cubic AlP, Fe at the Al position; r2SCAN; nearest-neighbour Fe–P distance, charge state 0: 2.35 Å; displacement of Fe from the lattice site in charge state 0: 0.02 Å; nearest-neighbour Fe–P distance, charge state -1: 2.35 Å; displacement of Fe from the lattice site in charge state -1: 0.02 Å
InP, Fe interstitial defect; DD-RSH-CAM; nearest-neighbour Fe–P distance, charge state +2: 2.50 Å; nearest-neighbour Fe–P distance, charge state +1: 2.45 Å